Computed values

When tetragonal H (hydrogen) [I4/mmm, tetragonal] (-1.2% strain applied along the [001] axis) is calculated with rev-vdW-DF2, the average nearest-neighbour interatomic distance is 0.751 Å and the average Poisson strain is 0.479 %.